Simulation summary

Vacancy-mediated K diffusion in Cu [Fm-3m, No. 225] (substituting for Cu, as a complex with a vacant Cu site) was studied in r2SCAN, where its potassium Bader net charge in the minimum-energy state equals 0.60 e, its μ(K) in the lowest-energy state equals 0 Bohr magnetons, its defect relaxation volume in the ground state equals 12.7 Å³ and its d_min(K-Cu) in the lowest-energy configuration equals 2.54 Å.
Within r2SCAN, substitutional K on the Ti site in amorphous TiN (avg. over sites) (remark: a learned potential made the glass) is found to have a net Bader charge of K of 0.69 e, a Bader volume of K of 14.3 Å³, a K magnetic moment of 0 Bohr magnetons and a NN distance around K of 2.40 Å.
Within r2SCAN, vacancy-mediated K diffusion in Ru [P63/mmc, No. 194] (substituting for Ru, as a complex with a vacant Ru site) is found to have a potassium Bader net charge in the minimum-energy state of 0.51 e, a μ(K) in the lowest-energy state of 0 Bohr magnetons, a defect relaxation volume in the ground state of 3.8 Å³ and a d_min(K-Ru) in the lowest-energy configuration of 2.51 Å.
Within r2SCAN, K on Al's site in Ru2Al3 [I4/mmm] (the lowest of the inequivalent sites) is found to have a K Bader charge of 0.42 e, a local magnetic moment on K of 0 Bohr magnetons, a V_rel of 12.2 Å³, a shortest K-Ru interatomic distance of 2.73 Å and a shortest K-Al interatomic distance of 2.74 Å.
Within r2SCAN, an extra K atom in amorphous Ru50Zr50 (relaxed from the largest voids, mean over sites) (remark: a learned potential made the glass) is found to have a net Bader charge on K in the relaxed resting position of 0.50 e, a K Bader volume at the local minimum of 15.4 Å³, a m_K at the local minimum of 0 Bohr magnetons and a d_min(K–X) at rest, X = any neighbouring atom of 2.85 Å.
Within r2SCAN, interstitially incorporated K in amorphous Ru46W28N26 (initially placed in the largest voids and relaxed, averaged over sites) (remark: a learned potential made the glass) is found to have a net Bader charge on K in the relaxed resting position of 0.69 e, a K Bader volume at the local minimum of 14.2 Å³, a m_K at the local minimum of 0 Bohr magnetons and a d_min(K–X) at rest, X = any neighbouring atom of 2.57 Å.